Computed values

1. Cs2O12TeW3 in P6_3: HSE G (polycrystalline average) 25.5 GPa, Young's modulus (isotropic average) 65.6 GPa, isotropic Poisson's ratio 0.285, elastic modulus C11 150 GPa, elastic modulus C12 64.7 GPa, elastic modulus C13 24.9 GPa
2. Fe3P in I-4: revPBE+D3 G (polycrystalline average) 91.9 GPa, Young's modulus (isotropic average) 241 GPa, isotropic Poisson's ratio 0.310, elastic modulus C11 294 GPa, elastic modulus C12 183 GPa, elastic modulus C13 148 GPa